Calculated properties

1. Mn3SiN4 [I-42m]: r2SCAN meta-GGA formation enthalpy -0.71 eV per atom
2. tetragonal Ti2NbSn [P42/mmc, no. 131]: DFT (PBE) volume 18.3 Å³/atom
3. cubic NaPt3O4 [Pm-3n, no. 223]: r2SCAN meta-GGA formation enthalpy -0.91 eV per atom
4. hexagonal Li2ReI6 [P-62m, no. 189]: r2SCAN+rVV10 maximum local magnetic moment 1.55 Bohr magnetons, volume magnetization μ0M 0.00 T
5. cubic MnRuRhSb [F-43m, no. 216]: r2SCAN meta-GGA formation enthalpy -0.37 eV per atom
6. orthorhombic magnesium cobaltite (MgCo2O4) [Imma, no. 74]: r2SCAN meta-GGA theoretical density 5.06 g/cc, energy relative to competing phases 98 meV/atom, E_coh per atom 4.96 eV per atom
7. Au2V2F15 [P-1]: r2SCAN+U volume 14.6 Å³/atom
8. orthorhombic AgAuSe [Pbcm, no. 57]: r2SCAN+rVV10 theoretical density 9.28 g/cc, energy relative to competing phases 79 meV/atom, E_coh per atom 3.26 eV per atom
9. tetragonal Sm2Pt2Cd [P4/mbm, no. 127]: DFT (PBE) volume 23.3 Å³/atom
10. monoclinic Tl2HgO2 [C2/m, no. 12]: r2SCAN+rVV10 theoretical density 9.90 g/cc, energy relative to competing phases -9 meV/atom, E_coh per atom 2.85 eV per atom
11. monoclinic Fe36B11 [Pm, no. 6]: r2SCAN meta-GGA volume 10.1 Å³/atom
12. cubic KPaCl6 [F-43m, no. 216]: HSE06 hybrid DFT calculated energy gap 4.23 eV
13. tetragonal HgB2S4 [I-4, no. 82]: HSE06, on the structure from r2SCAN+rVV10 electronic contribution to the relative permittivity at the HSE06 level 6.60
14. o-MoRuP: r2SCAN meta-GGA compression modulus 277 GPa
15. monoclinic sodium tetrafluoroborate (NaBF4) [P21/m, no. 11]: HSE06 hybrid DFT calculated Eg (direct) 10.47 eV
16. tetragonal cobalt trifluoride (CoF3) [I4/mcm, no. 140]: r2SCAN+U energy advantage of parallel spin alignment over the best alternative arrangement -212 meV per magnetic atom
17. monoclinic SrHg(CO3)2 [P21/c, no. 14]: HSE06 hybrid DFT calculated Eg (direct) 4.92 eV
18. hexagonal Nb2VAlB8 [P6/mmm, no. 191]: r2SCAN meta-GGA formation enthalpy -0.58 eV per atom
19. beta-tellurium trioxide: AFQMC on cohesion (with the RPA's size correction) E_coh (AFQMC) 3.55 eV per atom, ratio of the correlation contribution to the total cohesive energy 70 %
20. tetragonal KMn2S2 [I4/mmm, no. 139]: DFT (PBE) formation enthalpy -0.76 eV per atom
21. Mn2TaAs2F3 [Cm]: r2SCAN+rVV10 magnetic moment per atom 0.00 μ_B/atom
22. triclinic ArNiF4 [P-1, no. 2]: HSE06 hybrid DFT calculated energy gap 0.58 eV
23. rhombohedral LuCmO3 [R-3, no. 148]: HSE06 hybrid DFT calculated Eg (direct) 4.73 eV
24. LiMnF4 [P42/mmc]: r2SCAN+U formation enthalpy -2.75 eV per atom